We ran SOGGA on the point defect Te_Br (site 2 of 5) in CsHf2Br9 [P2/c] (1/36 substitution) (remark: doubtful: it includes the strain energy of another functional's geometry) and found that its ΔE_sub is 2.91 eV.

We ran PET-MAD-S 1.6 (machine-learned potential) on the point defect La_Sr in SrMgAuAg [R3m] (1/13 substitution) and found that its ΔE_sub is -0.12 eV.

When the point defect Ge_V in L12 VCo3 (1/8 substitution) is calculated with DFT-HSE06, the ΔE_sub is -0.02 eV.

When the point defect O_F (3-fold site) in Na2ThF6 [P321] (1/18 substitution) is calculated with DFT-HSE06, the ΔE_sub is 4.07 eV.

When the point defect O_N in NaBa4B3N6 [Im-3m] (1/12 substitution) is calculated with r²SCAN+D4, the ΔE_sub is -1.35 eV.

We ran PET-OMat-S (machine-learned potential) on the point defect Fe_Hf in HfPt2Ni [P4/mmm] (1/8 substitution) and found that its ΔE_sub is 2.99 eV.

When the point defect Li_Ag (site 7 of 8) in AuAg8In3 [P3m1] (1/32 substitution) is calculated with r²SCAN+rVV10 (remark: doubtful: it includes the strain energy of another functional's geometry), the ΔE_sub is -0.48 eV.

When the point defect Hf_Sr (11-fold site) in Sr6PtBi2 [P-62m] (1/18 substitution) is calculated with DFT-PBEsol, the ΔE_sub is 2.25 eV.